DFT results

| Crystal | Space group | Case | Method | Remark | Highest spin magnetic moment among all atomic sites [μ_B] |
|---|---|---|---|---|---|
| Cr2Se3 | P-31c, No. 163 | Co_Cr (site 2 of 3), 1 in every 16 substituted | HISS | - | 3.234 |
| Ba2UCuO6 | I4/m, No. 87 | (1 0 0)-oriented surface, 11.4 Å thick layer | hybrid DFT (HSE06) | - | 0.743 |
| VAlO3 | P2_1/m, No. 11 | - | HISS | not the ground state | 1.701 |
| NiV2O6 | Amm2 | - | DFT (PBEsol) | - | 1.493 |